Calculated properties

formula & space group & case & functional & remark & ionization potential (IP) [eV] \\
\hline
rutile-type CaBr2 & P42/mnm & (001) surface, 11.0 Å film & HSE & - & 7.08 \\
rock-salt CaSe & - & (110) surface plane, 4.2 Å film & HSE & - & 5.52 \\
monoclinic SnSi$_{3}$ & C2/m & (100) surface plane, 6.6 Å film, hydrogen-capped & r²SCAN & - & 4.89 \\
rhombohedral ScHgGaO$_{4}$ & R3m & (11$\bar{2}$0) surface plane, 5.0 Å film & GGA-PBE & - & 6.29 \\
SnGe$_{3}$S$_{4}$Se$_{4}$ & - & isolated sheet & HSE06@PBE & doubtful & 6.18 \\
CaMg2Sb2 & P-3m1 & (10-11) surface, 7.1 Å film & GGA-PBE & - & 4.98 \\
MgZn3O4 & Cm & (010) surface, 6.5 Å film & HSE06@PBE & - & 7.36 \\
tetragonal LiBeAs & P4/nmm & (100) surface plane, 11.2 Å film & HSE & - & 4.52 \\
monoclinic Sn$_{5}$ZnO$_{6}$ & Pm & isolated sheet, 2 layers & HSE06@PBE & doubtful & 4.72 \\
AlGa$_4$InSe$_6$ & - & sheet & GGA-PBE & doubtful & 5.80 \\
MgZnO2 & P3m1 & (11-20) surface, 8.2 Å film & GGA-PBE & - & 5.63 \\
CdHgSSe & P3m1 & (11-20) surface, 8.6 Å film & vdW-DF-cx & - & 5.84 \\